First-principles data

At the HSE06 ΔSCF on r2SCAN+rVV10 geometries level, a surface Hf atom (bonded to 5 O, and to F of the adsorbate; 1.0 Å below the adsorbate-free surface's top heavy atom) beside reacted NF3 (split into NO (with O from the slab, with no bond to the surface) and 3 × F (on Hf)) on bare monoclinic HfO2(-111) (coverage 0.76 per nm²) (remark: its lab check passed, but had no case like this; its calibration, in a metal, may not carry over; other products may be lower; less sure for a transition metal in a compound) shows a BE(Hf 4f7/2) relative to E_vac of the surface prior to adsorption (single-line experimental calibration) of 22.11 eV.